First-principles data

r2SCAN+SOC run on Br2O2SmY (space group Imma) finished: magnetic moment = 0.83 μB per atom
DFT (LDA) run on rutile O2V (space group P4_2/mnm), at a pressure of 5 GPa finished: magnetic moment = 0.00 μB per atom